Simulation summary

c-Si, Ge_Si–O_i complex, charge 0, C1 but nearly Cs symmetry, local vibrational mode: the highest of 2, an asymmetric Si-O-Si stretch by HSE06 at r2SCAN's lattice => harmonic wavenumber (64-site cell, one k-point) 1146 cm-1
amorphous SiO2 with 4.1 OH per nm², band of the O-H stretch of OH bonded to Si (2 modes per cell) at the reacting site before the step O-H* + Si(nPr)Cl3 → O-Si(nPr)Cl2* + HCl, 1.5 nm² cell by rev-vdW-DF2 (remark: such values missed their lab check in r2SCAN+rVV10; one small patch, and a learned potential made the glass) => harmonic wavenumber (intensity-weighted mean) 3716 cm-1